DFT results

We ran r²SCAN on Ti on Mg's site next to interstitial H in MgO in Fm-3m (charge +1, C3v symmetry) and found that its bond length H-Ti (at the defect) is 1.558 Å and its net spin moment is 0 μB.